DFT results

PdZrF8 (No. 29); r²SCAN+rVV10; formation enthalpy: -2.70 eV atom⁻¹
LiCr2Re2F15 (C2/c), (100) surface; r²SCAN+U; surface energy per unit area: 0.55 J/m2
LaNi2Rh5B2 (No. 65); DFT-PBEsol; formation enthalpy: -0.35 eV atom⁻¹
TiTa3C (No. 6); DFT-PBEsol; formation enthalpy: -0.38 eV atom⁻¹
LiNb3V8In4 (No. 221); DFT-r2SCAN; net magnetic moment μ: 0.00 μB per atom
GaSnNO4 (No. 31); r²SCAN+rVV10; mass density: 5.03 g/cm³; formation energy with respect to competing phases: 52 meV atom⁻¹; cohesive energy: 4.82 eV atom⁻¹
Zn5N3 (No. 162); DFT-r2SCAN; mass density: 5.88 g/cm³; formation energy with respect to competing phases: 34 meV atom⁻¹; cohesive energy: 2.71 eV atom⁻¹; DOS(EF): 0.05 per eV per atom
(112)-oriented YMnC surface (No. 134); DFT-r2SCAN; E_vac − EF: 3.21 eV
VCo2Ir (No. 123); DFT-r2SCAN; G-modulus: 130 GPa; Young's modulus E: 327 GPa
RuO(PO4) (No. 15); DFT-r2SCAN; G-modulus: 54 GPa; Young's modulus E: 135 GPa
ZrTaN3 (No. 20); DFT-r2SCAN; net magnetic moment μ: 0.00 μB per atom
WO2 (P63/mmc); r²SCAN+rVV10; G-modulus: 69 GPa; Young's modulus E: 173 GPa
BaGe2O4 (No. 14); DFT-r2SCAN; average volume per atom: 18.6 Å³ per atom
Sc10Ti13N27 (No. 12); DFT-PBEsol; net magnetic moment μ: 0.00 μB per atom
α-sodium cobalt oxide; DFT-r2SCAN; average volume per atom: 9.3 Å³ per atom
CoAlB (No. 47); DFT-r2SCAN; net magnetic moment μ: 0.00 μB per atom
Sr3RhO5 (No. 127); DFT-r2SCAN (remark: the magnetic order is undecided); largest site-resolved magnetic moment: 0.51 Bohr magnetons; magnetization: 0.09 T; absolute DOS spin polarization at EF: 100 %; FM stabilisation energy against the most favourable competing order: 0.0 meV per magnetic atom
CsLiF2 (I4/mcm), (301) surface; DFT-r2SCAN (remark: perhaps lowered by a distortion); surface energy per unit area: 0.00 J/m2
(10-11)-oriented Ti2InN MAX phase surface; DFT-r2SCAN; E_vac − EF: 4.02 eV
BaNi2TiO6 (No. 2); r²SCAN+U; mass density: 5.80 g/cm³; formation energy with respect to competing phases: 44 meV atom⁻¹
Si3PCl (No. 29); r²SCAN+rVV10; mass density: 2.25 g/cm³; formation energy with respect to competing phases: 48 meV atom⁻¹; cohesive energy: 4.26 eV atom⁻¹
Ca2NiRh5B2 (P4/mbm), (101) surface; DFT-PBEsol; surface energy per unit area: 1.85 J/m2
(10-12)-oriented Nb2MnFe3 surface (No. 194); DFT-r2SCAN; surface energy per unit area: 2.71 J/m2
SrIrIn (No. 129); DFT-r2SCAN; formation enthalpy: -0.42 eV atom⁻¹
AgNi2N4F5 (No. 139); r²SCAN+rVV10; computed monolayer Eg,dir − Eg: 0.00 eV; depth of the highest occupied state below the vacuum level in an isolated layer: 5.41 eV; vacuum level offset ΔE_vac between the two sides of an isolated layer: 0.00 eV; computed band gap increase from bulk to freestanding monolayer: 0.43 eV; isolated-layer net areal moment density m/A: 0 μB per nm²
Zn2MnWS6 (No. 12); r²SCAN+rVV10; average volume per atom: 18.8 Å³ per atom
Tl2TeO6 (No. 19); r²SCAN+rVV10; B0: 137 GPa
FeO (C2/c); r²SCAN+U; G-modulus: 63 GPa; Young's modulus E: 167 GPa [experimental value: FeO (cubic, Fm-3m): shear modulus = 46.8 GPa (single crystal, isotropic average from single-crystal constants, nonstoichiometric wüstite, zero-pressure value of linear fit, GHz ultrasonic interferometry)]
PbSnS2 (R-3m), (11-20) surface; r²SCAN+rVV10 (remark: perhaps lowered by a distortion); surface energy per unit area: 0.36 J/m2
LaMn2Ge2 (No. 139); DFT-r2SCAN; average volume per atom: 19.7 Å³ per atom
NbWMn6 (No. 123); DFT-r2SCAN; average volume per atom: 14.8 Å³ per atom
InGaGe2Te (No. 160); r²SCAN+rVV10; average volume per atom: 25.9 Å³ per atom